Calculations on ordered GaAs$_{0.5}$Sb$_{0.5}$ [P3m1] with DFT-PBEsol yield a N(E) within ~0.2 eV of E$_{F}$ of 0.031 states/eV per atom. Calculations on a (111)-oriented fluorite-type cobalt disilicide surface [Fm$\bar{3}$m] (film thickness 12.4 Å) with DFT-PBE yield a N(E) within ~0.2 eV of E$_{F}$ of 0.540 states/eV per atom. With DFT-PBEsol, we obtain for a (010)-oriented AgCoAs$_{4}$ surface [P2$_{1}$/c] (film thickness 9.0 Å) a N(E) within ~0.2 eV of E$_{F}$ of 0.467 states/eV per atom. Calculations on In$_{2}$NAs [R3m] with DFT-r2SCAN yield a N(E) within ~0.2 eV of E$_{F}$ of 0.165 states/eV per atom and an avg. Fermi velocity v$_{F}$ of 3.892 10⁵ m/s.